{"compound": "tetragonal In2 Mg1 N4 Sn1", "space_group": "I-42m, No. 121", "system": "at the lattice parameters of MgIn2GeN4", "method": "DFT (PBEsol)", "elastic constant C33 [GPa]": 194.4, "elastic constant C44 [GPa]": 87.09, "VRH Poisson's ratio": 0.381, "polycrystalline longitudinal sound velocity [km s⁻¹]": 6.160, "polycrystalline transverse sound velocity [km s⁻¹]": 2.704, "elastic-constant Debye temperature TD [K]": 381.1}
{"compound": "AuCd2AlTe4", "space_group": "I-42m", "method": "r2SCAN meta-GGA", "elastic constant C33 [GPa]": 61.49, "elastic constant C44 [GPa]": 22.83, "VRH Poisson's ratio": 0.340, "polycrystalline longitudinal sound velocity [km s⁻¹]": 3.377, "polycrystalline transverse sound velocity [km s⁻¹]": 1.662, "elastic-constant Debye temperature TD [K]": 174.3}
{"compound": "rhombohedral F6 Ga1 Tl1", "space_group": "R-3, No. 148", "method": "r2SCAN meta-GGA", "elastic constant C33 [GPa]": 84.05, "elastic constant C44 [GPa]": 45.17, "VRH Poisson's ratio": 0.211, "polycrystalline longitudinal sound velocity [km s⁻¹]": 3.331, "polycrystalline transverse sound velocity [km s⁻¹]": 2.017, "elastic-constant Debye temperature TD [K]": 280.3}
{"compound": "BaLi4GeSi2", "space_group": "P4/mmm", "method": "DFT (PBEsol)", "elastic constant C33 [GPa]": 42.37, "elastic constant C44 [GPa]": 12.60, "VRH Poisson's ratio": 0.278, "polycrystalline longitudinal sound velocity [km s⁻¹]": 4.254, "polycrystalline transverse sound velocity [km s⁻¹]": 2.361, "elastic-constant Debye temperature TD [K]": 282.8}
{"compound": "BaSrIrZn6", "space_group": "P3m1", "method": "r2SCAN meta-GGA", "elastic constant C33 [GPa]": 80.50, "elastic constant C44 [GPa]": 22.03, "VRH Poisson's ratio": 0.310, "polycrystalline longitudinal sound velocity [km s⁻¹]": 2.874, "polycrystalline transverse sound velocity [km s⁻¹]": 1.509, "elastic-constant Debye temperature TD [K]": 182.4}
{"compound": "tetragonal In2 Ni3 Pd1 Zr2", "space_group": "P-4m2, No. 115", "method": "r2SCAN meta-GGA", "elastic constant C33 [GPa]": 199.7, "elastic constant C44 [GPa]": 65.92, "VRH Poisson's ratio": 0.350, "polycrystalline longitudinal sound velocity [km s⁻¹]": 4.953, "polycrystalline transverse sound velocity [km s⁻¹]": 2.380, "elastic-constant Debye temperature TD [K]": 315.8}
{"compound": "CaYPTe", "space_group": "R3m", "system": "on the lattice of CaLaPTe", "method": "DFT (PBEsol)", "elastic constant C33 [GPa]": 74.89, "elastic constant C44 [GPa]": 31.80, "VRH Poisson's ratio": 0.189, "polycrystalline longitudinal sound velocity [km s⁻¹]": 4.452, "polycrystalline transverse sound velocity [km s⁻¹]": 2.756, "elastic-constant Debye temperature TD [K]": 295.0}
{"compound": "trigonal In3 Rh2", "space_group": "P-3m1, No. 164", "method": "DFT (PBEsol)", "elastic constant C33 [GPa]": 248.7, "elastic constant C44 [GPa]": 39.10, "VRH Poisson's ratio": 0.337, "polycrystalline longitudinal sound velocity [km s⁻¹]": 4.502, "polycrystalline transverse sound velocity [km s⁻¹]": 2.231, "elastic-constant Debye temperature TD [K]": 280.1}
{"compound": "tetragonal Br5 Cl1 Cs2 Ti1", "space_group": "I4mm, No. 107", "method": "DFT (PBEsol)", "elastic constant C33 [GPa]": 18.07, "elastic constant C44 [GPa]": 7.95, "VRH Poisson's ratio": 0.272, "polycrystalline longitudinal sound velocity [km s⁻¹]": 2.181, "polycrystalline transverse sound velocity [km s⁻¹]": 1.220, "elastic-constant Debye temperature TD [K]": 126.5}
{"compound": "hexagonal Se1 Ti2", "space_group": "P63/mmc, No. 194", "method": "r2SCAN meta-GGA", "elastic constant C33 [GPa]": 263.1, "elastic constant C44 [GPa]": 92.71, "VRH Poisson's ratio": 0.263, "polycrystalline longitudinal sound velocity [km s⁻¹]": 6.127, "polycrystalline transverse sound velocity [km s⁻¹]": 3.476, "elastic-constant Debye temperature TD [K]": 442.9}
{"compound": "tetragonal Hf4 Mo1 N4", "space_group": "I4/m, No. 87", "method": "DFT (PBEsol)", "elastic constant C33 [GPa]": 583.0, "elastic constant C44 [GPa]": 131.2, "VRH Poisson's ratio": 0.250, "polycrystalline longitudinal sound velocity [km s⁻¹]": 5.967, "polycrystalline transverse sound velocity [km s⁻¹]": 3.445, "elastic-constant Debye temperature TD [K]": 496.1}
{"compound": "tetragonal As1 La1 O4", "space_group": "I41/amd, No. 141", "system": "at the lattice parameters of LaVO4", "method": "HSE06 hybrid DFT", "elastic constant C33 [GPa]": 281.8, "elastic constant C44 [GPa]": 41.42, "VRH Poisson's ratio": 0.337, "polycrystalline longitudinal sound velocity [km s⁻¹]": 5.553, "polycrystalline transverse sound velocity [km s⁻¹]": 2.756, "elastic-constant Debye temperature TD [K]": 372.4}
{"compound": "Ti2Mn2Pd2AlGe", "space_group": "P-4m2", "method": "r2SCAN meta-GGA", "elastic constant C33 [GPa]": 225.5, "elastic constant C44 [GPa]": 105.5, "VRH Poisson's ratio": 0.349, "polycrystalline longitudinal sound velocity [km s⁻¹]": 5.871, "polycrystalline transverse sound velocity [km s⁻¹]": 2.824, "elastic-constant Debye temperature TD [K]": 395.7}
{"compound": "tetragonal Mo3 Pt5", "space_group": "P4/mmm, No. 123", "method": "DFT (PBEsol)", "elastic constant C33 [GPa]": 464.6, "elastic constant C44 [GPa]": 134.6, "VRH Poisson's ratio": 0.294, "polycrystalline longitudinal sound velocity [km s⁻¹]": 5.199, "polycrystalline transverse sound velocity [km s⁻¹]": 2.807, "elastic-constant Debye temperature TD [K]": 378.8}
{"compound": "tetragonal Cu1 K5 O2 Pt1", "space_group": "P4/mmm, No. 123", "method": "DFT (PBEsol)", "elastic constant C33 [GPa]": 71.89, "elastic constant C44 [GPa]": 7.72, "VRH Poisson's ratio": 0.273, "polycrystalline longitudinal sound velocity [km s⁻¹]": 3.522, "polycrystalline transverse sound velocity [km s⁻¹]": 1.969, "elastic-constant Debye temperature TD [K]": 214.2}
{"compound": "tetragonal Mo1 Si2 V2", "space_group": "P4/mbm, No. 127", "system": "at the lattice parameters of Ta2MoSi2", "method": "HSE06 hybrid DFT", "elastic constant C33 [GPa]": 170.4, "elastic constant C44 [GPa]": 83.51, "VRH Poisson's ratio": 0.211, "polycrystalline longitudinal sound velocity [km s⁻¹]": 6.558, "polycrystalline transverse sound velocity [km s⁻¹]": 3.971, "elastic-constant Debye temperature TD [K]": 528.5}